First-principles data

Sn5C3 (P-43m, #215) by DFT (LDA) → G_VRH 52.57 GPa, isotropic Young's modulus in the Voigt–Reuss–Hill (VRH) scheme 133.9 GPa, elastic stiffness coefficient c11 152.3 GPa, elastic stiffness coefficient c12 71.91 GPa, elastic stiffness coefficient c44 62.91 GPa, Voigt-Reuss-Hill Poisson ratio ν_VRH 0.274
InBGaAl2P5 (R3m, #160) by PET-OMAD-S (machine-learned potential) → volume 19.5 Å^3/atom
ZnCdTe2 (P-4m2), +3.6% biaxial strain in the (001) plane by PET-OMat-S (machine-learned potential) → volume 33.7 Å^3/atom
In2PAs (P-4m2), -0.8% biaxial strain in the (110) plane by DFT (PBE) → calculated E_gap 0.19 eV
HfTi2TaN4 (P2/m) by DFT (PBE) → N(E) within ~0.2 eV of E_F 0.433 states/eV per atom
tetragonal ZrOS (P4/nmm, #129), -3% [110] uniaxial strain by DFT (PBE) → E_strain 10.40 meV atom⁻¹, tension-positive uniaxial stress -8.243 GPa
LiYInP2 (Pmmm, #47), using the LiYAgP2 cell parameters by DFT (PBEsol) → average nearest-neighbor distance ⟨d_NN⟩ 2.490 Å, In-site bond length averaged over the 8 nearest neighbours 2.662 Å
LiAg2Sb (Fm-3m, #225) by DFT (r2SCAN) → N(E) within ~0.2 eV of E_F 0.092 states/eV per atom